First-principles data

1. Fe3Al (Fm-3m), compare: structure: PBEsol against the same structure relaxed again PBEsol energy relative to the lower-energy structure in its trial report 18 meV/atom